{"formula": "A15 PtV₃", "sg": "No. 223", "xc": "vdW-DF2", "density of electronic states g(E) within roughly 0.4 eV on either side of the Fermi level [states/eV per atom]": 1.391}
{"formula": "MgNi2O4", "sg": "C2/m", "case": "neutral F interstitial, 28-atom cell", "xc": "LDA", "density of electronic states g(E) within roughly 0.4 eV on either side of the Fermi level [states/eV per atom]": 0.452, "spin polarization around the Fermi energy [%]": 17.40, "total spin magnetic moment of the cell [Bohr magnetons]": 6.245, "largest local magnetic moment (spin contribution) [Bohr magnetons]": 0.725}
{"formula": "C₄Nb₂TaTi", "sg": "No. 123", "xc": "LDA", "density of electronic states g(E) within roughly 0.4 eV on either side of the Fermi level [states/eV per atom]": 0.336}
{"formula": "Ru2NiPtAl4", "sg": "Cmmm", "xc": "r2SCAN-L", "density of electronic states g(E) within roughly 0.4 eV on either side of the Fermi level [states/eV per atom]": 0.239}
{"formula": "Sr2NiGe", "sg": "R3m", "xc": "LDA", "density of electronic states g(E) within roughly 0.4 eV on either side of the Fermi level [states/eV per atom]": 0.854}
{"formula": "Pt₂RhY", "sg": "No. 123", "case": "neutral Y vacancy (VY), 32-atom simulation cell", "xc": "r2SCAN+SOC", "density of electronic states g(E) within roughly 0.4 eV on either side of the Fermi level [states/eV per atom]": 0.881}
{"formula": "GaRh₅S₈", "sg": "No. 22", "case": "neutral H in an interstitial position (Hᵢ), 28-atom simulation cell", "xc": "PBEsol", "density of electronic states g(E) within roughly 0.4 eV on either side of the Fermi level [states/eV per atom]": 0.445}
{"formula": "Ba₃KNb₄O₁₂", "sg": "No. 123", "case": "N dopant on an O site (NO) (site 3 of 3), 1 in every 24 substituted", "xc": "HSE03", "density of electronic states g(E) within roughly 0.4 eV on either side of the Fermi level [states/eV per atom]": 0.187}